Computed values

According to revPBE, a neutral P vacancy in AlP in Pa-3 (32-atom cell, Al-rich) (remark: doubtful: it includes the strain energy of another functional's geometry) has a formation energy of 2.10 eV.
At the PBEsol level, the orthorhombic lithium metatitanate (010) surface in No. 71 (slab thickness = 3.9 Å) shows a surface energy of 0.56 J/m².
According to revPBE+D3(BJ), the tetragonal Si$_3$C$_2$Ge (100) surface in No. 119 (slab thickness = 6.5 Å) has a theoretical band gap of 0.00 eV.
According to PET-OMat-S+D3(BJ) (machine-learned potential), Sb$_\text{i}^{×}$ in orthorhombic Ga$_3$PAsSb in No. 44 (30-atom supercell, elemental reference states) has a formation energy of 2.88 eV.
According to LDA, Pb2GeSi3C3Sn3 in Cm (remark: doubtful) has a density of states within about 0.4 eV of the Fermi level of 0.238 states/eV per atom.
At the PET-OMAD-S (machine-learned potential) level, monoclinic SnGe$_3$Te$_4$ in No. 8 shows a volume of 27.2 Å³ per atom.
According to PBE+D3(BJ), Se$_\text{As}$ in tetragonal MgCuAs in No. 129 (substitution level 1/8) has a density of states within about 0.4 eV of the Fermi level of 0.122 states/eV per atom.
At the PBE level, P$_\text{Ge}$ (site 3 of 3) in orthorhombic Ge$_3$Si in No. 25 (biaxial ε$_∥$ = -3% in (100) ({110} in cubic indices), 1/48 substitution) shows a theoretical gap between filled and empty levels of 0.000 eV.
At the HSE06@PBE level, the monoclinic AgBi$_2$S$_3$Br (010) surface in No. 11 (slab thickness = 8.0 Å) shows a theoretical smallest direct gap of 1.776 eV.
At the optB88-vdW level, a sheet of MoPtS3Se in Pm (1 layer) (remark: doubtful: it includes the strain energy of another functional's geometry) shows a formation energy of -0.45 eV per atom.
At the PET-MAD-S 1.6+D3(BJ) (machine-learned potential) level, the rhombohedral ZnGaPS (11$\bar{2}$0) surface in No. 160 (slab thickness = 5.7 Å) shows a surface energy of 0.93 J/m².
According to r²SCANh, a neutral Ge vacancy (site 1 of 5) in Ge5SiN8 in Pm (28-atom cell) has a theoretical widest gap near the Fermi level of 1.098 eV, a theoretical gap between filled and empty levels of 1.083 eV, a net spin moment of the cell of 4 μB and a largest spin moment on one atom of 0.668 μB.
At the PET-OMat-S (machine-learned potential) level, a free-standing 2D crystal of TaNbMo$_2$Se$_8$ shows a formation energy of -0.75 eV per atom.
According to PW91, the trigonal InAl$_2$Sb$_3$ (11$\bar{2}$0) surface in No. 156 (slab thickness = 6.6 Å) (remark: doubtful: it includes the strain energy of another functional's geometry) has a surface energy of 0.50 J/m².
According to PBEsol, monoclinic In$_3$GaAs$_2$Sb$_2$ in No. 8 has an elastic Debye temperature of 226.7 K.
At the PBE level, the hexagonal CaLiAs (10$\bar{1}$0) surface in No. 189 (slab thickness = 12.4 Å) shows an ionization potential of 2.96 eV.